r2SCAN+rVV10 predicts that a surface Mo atom (bonded to 10 Mo, and to Mo of the adsorbate; level with the adsorbate-free surface's top heavy atom) beside reacted MoF6 (split into F4Mo (on Mo) and 2 × F (on Mo)) on bare Mo(110) (coverage 0.89 per nm²) (remark: other products may be lower) has a shortest bond length Mo-Mo of 2.63 Å, a longest bond length Mo-Mo of 3.22 Å and a bond length Mo-Mo (to the adsorbate) of 2.46 Å.